Computed values

At the HSE06 on r²SCAN geometries level, a Ga atom (bonded to 4 O; 3.48 Å from the defect) at interstitial H (charge +1; as a hydroxyl; nearest metals Zn at 2.3 Å, Ga at 2.4 Å, In at 2.5 Å, In at 2.8 Å and Zn at 3.0 Å) in a-InGaZnO₄ (cooling rate 3 K/ps) (remark: such values missed their lab check; a learned potential made the glass; includes a lasting rearrangement of the glass) shows a gallium-71 quadrupolar coupling C_Q of 7.1 MHz.
At the r²SCAN ΔSCF on r²SCAN+rVV10 geometries level, a C atom (bonded to 3 H and C) of intact adsorbed BuSH on Ir(111) surface with a 1/4 ML (2×2) oxygen overlayer in fcc hollow sites (coverage 0.98 per nm²) (remark: its lab check passed, but had no case like this) shows a C 1s core-level binding energy relative to E_F (calibrated against one experimental peak) of 284.10 eV.
At the r²SCAN+rVV10//rev-vdW-DF2 level, the reaction Ru(acac)* + O* → Ru(CH3C(O)CHC(CH2)O)* + OH* on Ru(10-11) (acac: acetylacetonate) (remark: this method puts whole depositions too far uphill; close to its periodic image, so may depend on the cell's size) shows a reaction energy E_rxn, non-interacting separate adsorbates of -0.07 eV.
At the r2SCAN level, yttrium-site germanium (Ge_Y) in cubic yttrium sesquioxide (on the 8a site with 6 O neighbours at a mean 2.28 Å) shows a Bader charge of the Ge atom in charge state +1 of 2.43 e and a Bader charge of the Ge atom in charge state -1 of 1.29 e.
According to r2SCAN, an oxygen self-interstitial (Oᵢ) in alpha-aluminum(III) oxide (charge 0) (remark: such values missed their lab check) has an initial-state O 1s core-level binding energy shift relative to the pristine crystal for an atom 0.0 Å from the defect center of 1.66 eV, an initial-state O 1s core-level binding energy shift relative to the pristine crystal for an atom 1.5 Å from the defect center of 1.65 eV, an initial-state O 1s core-level binding energy shift relative to the pristine crystal for an atom 2.2 Å from the defect center of -0.04 eV, an initial-state O 1s ΔBE referenced to the defect-free host (1 atom, distance to defect center 2.4 Å, algebraic minimum over 2 nonequivalent sites at that distance) of -0.08 eV, an initial-state O 1s core-level binding energy shift relative to the pristine crystal for an atom 2.4 Å from the defect center (higher value of 2 inequivalent site types at that distance) of 0.04 eV and an initial-state O 1s core-level binding energy shift relative to the pristine crystal for an atom 2.5 Å from the defect center of -0.15 eV.
At the r²SCAN+rVV10 level, Co(CO)₃(NO) on beta-Si₃N₄ (0001) having 6.0 NH₂/nm² plus 6.0 NH/nm² (coverage 0.67 per nm², intact) shows a slab deformation energy of 0.01 eV, an energy cost of distorting the adsorbate from its free geometry to its adsorbed geometry of 0.00 eV, an interaction energy between the distorted adsorbate and distorted surface of -0.44 eV and a non-local van der Waals contribution to the adsorption energy of -0.29 eV.
According to ωB97M(2)//PBE0-D3(BJ), the gas-phase reaction Pt(CO)3(py) → Pt(CO)3 + pyridine (py: pyridine) (remark: not checked against measurements) has a BDE at 298 K of 31.8 kJ/mol.
At the PBE0-D3(BJ)/SMD//B3LYP-D4 with no outer waters level, the aqueous conversion of [Ta(HPO4)(OH)3(H2O)2] (distorted octahedral, singlet, ligand bound by 1 phosphoryl O, protonated at phosphoryl O) to [Ta(HPO4)(OH)3(H2O)] (octahedral, singlet, ligand bound by 2 phosphoryl O, protonated at phosphoryl O) (balanced by liquid water; ligand, in any protonation state: phosphate) (remark: not checked against measurements) shows a ΔG° at 25 °C of -3.9 kJ/mol.
At the ωB97M-V//ωB97X-D3(BJ) level, the gas-phase dissociation Ru(CO)(PF3)⁻ → Ru(CO)⁻ + PF3 (remark: not checked against measurements) shows a ΔE_diss(0 K) of 2.15 eV.
According to PBE0-D3(BJ), gaseous Cu(nacnac)(PMe3) (nacnac: N,N'-dimethyl-2,4-pentanediiminato) has a minimum Cu-N distance from the central atom to a ligand of 1.933 Å, a longest Cu–N coordination distance at the Cu center of 1.937 Å, a coordination bond length Cu-P, central atom to ligand of 2.135 Å, an IAO partial charge of the central Cu atom of 0.63 e and a Bader partial charge on the Cu centre of 0.48 e.
According to HSE06, the carbon-boron pair (C_N–B_Al) in wurtzite aluminium nitride (No. 186) (in its lowest form at each charge) (remark: not checked against measurements) has a transition level (2+/0) above E_v of 1.12 eV, a d(E_T − E_V)/dp, +2/0 level of -18 meV/GPa and a pressure coefficient of E_C − ε(+2/0) of 62 meV/GPa.
At the B2GP-PLYP-D3(BJ)//ωB97X-D3(BJ) level, the gas-phase ion-pair formation e⁻ + Ga(CH2Ph)Cl2 → GaCl2⁻ + CH2Ph⁺ + e⁻ (remark: not checked against measurements) shows a thermochemical reaction threshold ΔE(0 K) of 6.81 eV.
At the ωB97M-V//ωB97X-D3(BJ) level, the Br-loss channel forming BClBr⁻ in DEA to gaseous BClBr₂ (remark: not checked against measurements) shows a thermochemical reaction threshold ΔE(0 K) of 2.69 eV.
According to ωB97X-D3(BJ), gaseous SiH2I2 (name: diiodosilane) has a ZPE of 0.521 eV, a lowest harmonic vibrational frequency of 86 1/cm and a highest harmonic vibrational frequency of 2301 1/cm.
At the r²SCAN + transition-state theory with a kT/h prefactor level, oxygen atom at a regular site near the amorphous Al₂O₃/amorphous In₃GaZn₂O₈ interface (0.4 Å into the amorphous Al2O3 from interface 1, total charge +1, reaction: O-H → H on another O, sought towards the channel's middle) (remark: one path at one site in one model; not checked against measurements) shows a log10(k_reverse [s⁻¹]) at 125 °C, incl. ZPE of 2.4 and a log10(k_reverse [s⁻¹]) at 400 °C, incl. ZPE of 6.9.
At the r²SCAN with HSE06 band edges level, tantalum-site carbon (C_Ta) in LiNbO3-type lithium metatantalate (in the growth that favours it most, with chemical potentials relative to the elements of -2.21 eV for C and -8.12 eV for Ta) (remark: not checked against measurements) shows a formation energy at the VBM for charge state +3 of -1.74 eV, a formation energy at the VBM for charge state +2 of 0.35 eV, a formation energy at the VBM for charge state -1 of 5.02 eV and a formation energy for E_F in the middle of the band gap of 2.30 eV.